DFT results

Formula; Symmetry; System; Theory; Remark; Formation energy [eV]
MnCl4; P2/c; neutral Cl interstitial, 30-atom cell, Cl-rich; mBEEF; doubtful: it includes the strain energy of another functional's geometry; 1.16
monoclinic Pd11In5; P2/m, no. 10; neutral vacant Pd site (Va_Pd) (site 2 of 7), 32-atom cell, In-rich; PBEsol; -; 0.55
monoclinic NbCr2Se6; C2/m, no. 12; neutral vacant Se site (Va_Se) (next to 3 Cr), 27-atom cell, from the pure elements; r2SCAN+rVV10; -; 1.56
rhombohedral ordered SnS0.5Se0.5; R3m, no. 160; neutral vacant Se site (Va_Se), 28-atom cell, from the pure elements; PET-MAD-S 1.6 (machine-learned potential); doubtful: it includes the strain energy of another functional's geometry; 2.46
MgCd2Se2Te; P3m1; neutral H interstitial, 24-atom cell, from the pure elements; r2SCAN; -; 2.13
monoclinic Zn3GaAlN4; Cc, no. 9; neutral vacant Ga site (Va_Ga), 36-atom cell, from the pure elements; HSE06; doubtful: it includes the strain energy of another functional's geometry; 6.81
trigonal Ti2AgAl3; P3m1, no. 156; neutral Ti on the Ag site (Ti_Ag), 24-atom cell, from the pure elements; LAK; doubtful: it includes the strain energy of another functional's geometry; -0.14
MnAgZn; P4/nmm; neutral Zn vacancy, 24-atom cell, from the pure elements; HSE06; doubtful: it includes the strain energy of another functional's geometry; -12.30
monoclinic Ti3NbCo8; Cm, no. 8; neutral vacant Co site (Va_Co) (site 1 of 4), 36-atom cell, from the pure elements; HSE06; doubtful: it includes the strain energy of another functional's geometry; 0.36
orthorhombic CdZn2Te3; C2221, no. 20; neutral Cd on the Zn site (Cd_Zn) (site 1 of 2), 24-atom cell, from the pure elements; r2SCAN+rVV10; -; 0.14
hexagonal SrAs; P-6m2, no. 187; neutral interstitial He atom (He_i), 32-atom cell, As-rich; r2SCAN+D3(BJ); -; 0.37
rhombohedral KScSe2; R-3m, no. 166; neutral native Se interstitial (Se_i), 28-atom cell, from the pure elements; PET-MAD-S 1.6 (machine-learned potential); -; 1.96